Crystal & Space group & Case & Functional & Remark & Result \\
\hline
Ru2PtNi & P2/m & at 12 GPa & PBE & - & cell length a 4.538 Å; b-axis lattice constant 2.657 Å; cell length c 4.588 Å; calculated density 14.47 g/cm³; average nearest-neighbor distance 2.629 Å; distance from nickel to the closest atom in its first coordination shell 2.629 Å \\
tetragonal Pb$_{2}$TiHfO$_{6}$ & P4/mmm, No. 123 & - & mBJ & doubtful & electron band mass 1.01 m_0 \\